Task: estimate the DFT-PBEsol result for La3Sn intermetallic [#139].
Answer: resistivity times mean free path, ρλ (mean over directions) 11.21 10⁻¹⁶ Ω m², resistivity times mean free path, ρλ (in the basal plane) 10.49 10⁻¹⁶ Ω m², resistivity times mean free path, ρλ (along c) 12.98 10⁻¹⁶ Ω m², Poisson's ratio (Hill average) 0.276, longitudinal speed of sound in a polycrystal 3.290 km/s and transverse speed of sound in a polycrystal 1.830 km/s

Task: estimate the DFT-PBEsol result for ordered Ga0.75Al0.25Sb [#38] (+1.2% uniaxial strain along [001]).
Answer: energy relative to the unstrained cell 0.744 meV/atom and uniaxial stress, positive in tension 0.701 GPa

Q: What does DFT-r2SCAN give for ordered In0.75Ga0.25P0.75As0.25 [#38] (+1% biaxial strain in the (001) plane) (remark: without LO-TO splitting)?
A: The highest zone-center phonon frequency is 333 cm-1.

Task: estimate the DFT-PBEsol result for ZrCuIn2 intermetallic [#123].
Answer: elastic constant C13 74.98 GPa, elastic constant C33 171.8 GPa, elastic constant C44 70.68 GPa, Poisson's ratio (Hill average) 0.265, longitudinal speed of sound in a polycrystal 4.664 km/s and transverse speed of sound in a polycrystal 2.636 km/s

Q: What does SOGGA give for Al2B3P4Sb [#160]?
A: The lowest optical phonon at the zone centre (negative if imaginary) is 68.47 cm⁻¹.

Q: What does DFT-HSE06 give for Al4BAs3Sb2 [#160]?
A: The volume is 23.6 Å³/atom.

Q: What does DFT-PBEsol give for NiSb2 [Fm-3m]?
A: The bulk modulus is 98 GPa.

Q: What does DFT-PBEsol give for Zn5S4Se [Imm2]?
A: The volume is 19.8 Å³/atom.

Task: estimate the BEEF-vdW result for NbPS [#71].
Answer: density of states within about 0.2 eV of the Fermi level 0.614 states/eV per atom

Q: What does DFT-HSE06 give for NbAgCu4 intermetallic [#216] (on the lattice of NbRuCu4) (remark: without LO-TO splitting)?
A: The highest zone-center phonon frequency is 386 cm-1.

Task: estimate the DFT-r2SCAN result for YO2 [P-1].
Answer: density of states within about 0.2 eV of the Fermi level 0.484 states/eV per atom

Task: estimate the DFT-HSE06 result for Ga2SrB2N [#139].
Answer: calculated band gap 0.00 eV